Task: estimate the M06-2X result for rhombohedral SrSnTi2O6 in R3, no. 146 (at 4 GPa).
Answer: computed band-gap energy 5.83 eV

Q: What does PBEsol+DMFT give for monoclinic CrNi2Te4 in C2/m, no. 12?
A: The computed band-gap energy is 0.00 eV.

Experiment gives As2Te3 (C2/m) a band gap of 1.0 eV (298 K).
Q: What does SCAN+rVV10 give for β-arsenic telluride?
A: The computed band-gap energy is 0.19 eV.

Q: What does r2SCANh give for rhombohedral MoSbF6 in R-3, no. 148?
A: The computed band-gap energy is 3.26 eV.